Computed values

With DFT-PBEsol, we obtain for monoclinic Sc4BiTe4 (space group C2/m, No. 12) a formation energy of -1.14 eV/atom.
With WC, we obtain for orthorhombic K3SbS2Se2 (space group Fmm2, No. 42) (remark: doubtful: it includes the strain energy of another functional's geometry) a formation energy of -0.87 eV/atom.
Calculations on tetragonal Mo3RhPt2 (space group P4/mmm, No. 123) with PBEsol+SOC (remark: doubtful: it includes the strain energy of another functional's geometry) yield a formation energy of -0.26 eV/atom.
Calculations on orthorhombic Sc2SiAl (space group Pmma, No. 51) with DFT-HSE06 (remark: doubtful: it includes the strain energy of another functional's geometry) yield a formation energy of -0.52 eV/atom.
With DFT-PBEsol, we obtain for monoclinic MgZnSSe (space group Cc, No. 9) a formation energy of -1.02 eV/atom.
Calculations on PbGeSi (space group C2/m) with DFT-HSE06 (remark: doubtful: it includes the strain energy of another functional's geometry) yield a formation energy of 0.25 eV/atom.
With DFT-PBEsol, we obtain for monoclinic Ag2SiSe3 (space group C2/c, No. 15) a formation energy of -0.13 eV/atom.
Calculations on BiSbTe2I2 (space group Pm) with MACE-MPA-0+D3(BJ) (machine-learned potential) yield a formation energy of -0.47 eV/atom.
With DFT-PBEsol, we obtain for monoclinic In2Ga2AsSbP2 (space group Pm, No. 6) a formation energy of -0.20 eV/atom.
With DFT (LDA), we obtain for tetragonal VGe2 (space group I4/mmm, No. 139) a formation energy of -0.22 eV/atom.
Calculations on monoclinic K2SrCdNiS4 (space group Cm, No. 8) with DFT-HSE06 (remark: doubtful: it includes the strain energy of another functional's geometry) yield a formation energy of -1.22 eV/atom.
With PET-MAD-S 1.6 (machine-learned potential), we obtain for rhombohedral SrAu2Al (space group R-3m, No. 166) a formation energy of -0.69 eV/atom.